DFT results

## clean TiN(100) surface, one impact of a neutral 35 eV Ar atom, normal incidence, impact parameter 1.08 Å to a topmost N and 1.12 Å to Ti at 0.2 Å below the top, T = 0 K, at maximum force on the projectile
RPBE on r2SCAN geometries results
remark: not checked against measurements; one trajectory, not a mean
potential energy relative to the slab at rest and the projectile at infinity: 18.56 eV

## clean monoclinic HfO2(-111) surface, one impact of a neutral 5 eV H atom, normal incidence, impact line 0.80 Å from an O atom 1.2 Å below the top and 1.59 Å from a Hf atom 1.2 Å below the top, slab at 0 K, at peak force on the projectile
r2SCAN+rVV10 on r2SCAN geometries results
remark: not checked against measurements; one trajectory, not a mean
potential energy relative to the slab at rest and the projectile at infinity: 4.07 eV

## β-phase Si3N4(0001) with NH2 at 6.0 and NH at 6.0 per nm², following replacement of 4.0 NH2 per nm² with Cl, one impact of a neutral 25 eV Ar atom, 0° incidence, line of flight 1.45 Å from Cl located 0.3 Å above the top and 1.65 Å from H located 0.8 Å under the top, surface temperature 0 K, at the frame of greatest force on the projectile
RPBE on r2SCAN geometries results
remark: not checked against measurements; one trajectory, not a mean
potential energy relative to the slab at rest and the projectile at infinity: 9.93 eV

## Si(100)-(2×1) surface with all dimers doubly occupied by F (one per dimer atom), one impact of a neutral 25 eV F atom, normal-incidence trajectory, lateral offset 1.31 Å from Si (2.5 Å below top) and 0.63 Å from Si (3.9 Å below top), T = 0 K, evaluated when the force on the projectile is greatest
RPBE on r2SCAN geometries results
remark: not checked against measurements; one trajectory, not a mean
potential energy relative to the slab at rest and the projectile at infinity: 12.39 eV